Calculations on the a-SiO2/a-HfO2 interface with Ba–Na oxide interlayer (cation ratio 50:50) with r²SCAN (remark: a learned potential made the glass) yield an added stack thickness Δt of 2.29 Å and an energy per cation with respect to the bulk crystalline oxide of -1.40 eV.
Calculations on the a-SiO2/a-HfO2 interface with Cs–P oxide interlayer (cation ratio 75:25) with r²SCAN (remark: a learned potential made the glass) yield an added stack thickness Δt of 3.91 Å and an energy per cation with respect to the bulk crystalline oxide of -1.89 eV.
With r²SCAN, we obtain for the a-SiO2/a-HfO2 interface with Mo–Ra oxide interlayer (cation ratio 75:25) (remark: a learned potential made the glass) an added stack thickness Δt of 4.34 Å and an energy per cation with respect to the bulk crystalline oxide of -0.715 eV.
With r²SCAN, we obtain for the a-SiO2/a-HfO2 interface with Rb–Ba oxide interlayer (cation ratio 75:25) (remark: a learned potential made the glass) an added stack thickness Δt of 2.92 Å and an energy per cation with respect to the bulk crystalline oxide of -1.70 eV.
With r²SCAN, we obtain for amorphous SiO2/HfO2 with an oxide layer of Rb (remark: a learned potential made the glass) an added stack thickness Δt of 2.87 Å and an energy per cation with respect to the bulk crystalline oxide of -1.72 eV.
With r²SCAN, we obtain for amorphous SiO2/HfO2 with an oxide layer of 75% Ba and 25% Be (remark: a learned potential made the glass) an added stack thickness Δt of 2.60 Å and an energy per cation with respect to the bulk crystalline oxide of -1.17 eV.
With r²SCAN, we obtain for the a-SiO2/a-HfO2 interface with Cs–La oxide interlayer (cation ratio 75:25) (remark: a learned potential made the glass) an added stack thickness Δt of 3.70 Å and an energy per cation with respect to the bulk crystalline oxide of -1.36 eV.
With r²SCAN, we obtain for the a-SiO2/a-HfO2 interface with Al–Tb oxide interlayer (cation ratio 50:50) (remark: a learned potential made the glass) an added stack thickness Δt of 2.29 Å and an energy per cation with respect to the bulk crystalline oxide of 0.155 eV.
Calculations on the a-SiO2/a-HfO2 interface with Lu–P oxide interlayer (cation ratio 75:25) with r²SCAN (remark: a learned potential made the glass) yield an added stack thickness Δt of 2.86 Å and an energy per cation with respect to the bulk crystalline oxide of -0.124 eV.
With r²SCAN, we obtain for the amorphous SiO2/HfO2 interface modified by a layer of tin oxide (remark: a learned potential made the glass) an added stack thickness Δt of 2.79 Å and an energy per cation with respect to the bulk crystalline oxide of 0.857 eV.
Calculations on the a-SiO2/a-HfO2 interface with Ba–Zr oxide interlayer (cation ratio 75:25) with r²SCAN (remark: a learned potential made the glass) yield an added stack thickness Δt of 3.02 Å and an energy per cation with respect to the bulk crystalline oxide of -1.08 eV.